Simulation summary

Within LAK on r²SCAN geometries, a Zn atom (bonded to 3 O and 1 H; to 4 O without the defect; 1.86 Å from the defect) at an O vacancy holding two H (charge 0; as two H on metals; the missing O was bonded to 4 Zn; nearest metals Zn at 1.7 Å, Zn at 2.0 Å, Zn at 2.1 Å, Zn at 2.6 Å and In at 3.1 Å) in amorphous In-Zn oxide (In:Zn = 1:5) (remark: such values missed their lab check; a learned potential made the glass) is found to have a ⁶⁷Zn quadrupolar coupling constant C_Q of 30.7 MHz.
A Zn atom (bonded to 4 O; 2.69 Å from the defect) at interstitial H (charge +1; as a hydroxyl; nearest metals Zn at 2.4 Å, Zn at 2.5 Å, Zn at 2.6 Å, Zn at 2.7 Å and In at 2.7 Å) in amorphous In-Zn mixed oxide with a molar In-to-Zn ratio of 1:2 was studied in r²SCAN (remark: such values missed their lab check; a learned potential made the glass), where its ⁶⁷Zn quadrupolar coupling constant C_Q equals 20.6 MHz and its quadrupole asymmetry parameter η equals 0.32.
A Zn atom (bonded to 4 O; 3.31 Å from the defect) at an O vacancy with one H 2.1 Å away (charge -1; as H on metal; the missing O was bonded to 1 Ga and 2 Zn; the metals nearest to the vacant site are Ga at 1.4 Å, Zn at 1.7 Å, Zn at 1.7 Å, Zn at 2.9 Å and Ga at 3.2 Å) in amorphous Ga-Zn mixed oxide with a molar Ga-to-Zn ratio of 1:5 was studied in r²SCAN (remark: such values missed their lab check; a learned potential made the glass; metals trap two of the electrons, and in HSE06 such forms are almost never as stable as charge +1), where its ⁶⁷Zn quadrupolar coupling constant C_Q equals 8.6 MHz and its quadrupole asymmetry parameter η equals 0.86.
Within r²SCAN, a Zn atom (bonded to 5 O; to 4 O without the defect; 3.26 Å from the defect) at an O vacancy holding two H (charge +2; as one H on metal and a hydroxyl; the missing O was bonded to 2 Ga and 1 Zn; nearest metals Ga at 1.5 Å, Zn at 2.4 Å, Ga at 2.5 Å, Zn at 3.1 Å and Zn at 3.3 Å) in amorphous Ga-Zn mixed oxide with a molar Ga-to-Zn ratio of 1:1 (remark: such values missed their lab check; a learned potential made the glass) is found to have a ⁶⁷Zn quadrupolar coupling constant C_Q of -10.7 MHz and a quadrupole asymmetry parameter η of 0.56.
A Zn atom (with a share of the trapped electrons; neighbours O at 1.91, 2.00 and 2.12 Å; nearest metal Zn at 2.48 Å; 3.45 Å from the defect) at interstitial H (charge -1; as a hydroxyl; nearest metals Zn at 2.4 Å, Ga at 2.4 Å, Zn at 2.5 Å, Zn at 2.6 Å and Ga at 2.6 Å) in amorphous InGaZnO_x (In/Ga/Zn molar ratio 1/3/6) was studied in LAK on r²SCAN geometries (remark: such values missed their lab check; a learned potential made the glass; metals trap two of the electrons, and in HSE06 such forms are almost never as stable as charge +1; includes a lasting rearrangement of the glass; the sign means little, as η is near 1), where its ⁶⁷Zn quadrupolar coupling constant C_Q equals 19.1 MHz and its quadrupole asymmetry parameter η equals 0.95.
Within r²SCAN, a Zn atom (bonded to 4 O; 3.81 Å from the defect) at an O vacancy (charge 0; the missing O was bonded to 1 Ga and 3 Zn; nearest metals Zn at 1.4 Å, Ga at 1.7 Å, Zn at 1.9 Å, Zn at 2.4 Å and Zn at 3.4 Å) in amorphous Ga-Zn mixed oxide with a molar Ga-to-Zn ratio of 1:2 (remark: such values missed their lab check; a learned potential made the glass) is found to have a ⁶⁷Zn quadrupolar coupling constant C_Q of -11.4 MHz and a quadrupole asymmetry parameter η of 0.33.